Simulation summary

Calculations on yttrium ruthenate (Y$_{2}$Ru$_{2}$O$_{7}$) (space group Fd-3m) (uniaxial strain ∥ [001]: -1%) with PBEsol+DMFT yield a highest long-lived on-site d-electron moment in the paramagnetic (PM) phase of 1.666 μB and a largest instantaneous d-shell magnetic moment of 2.071 μB.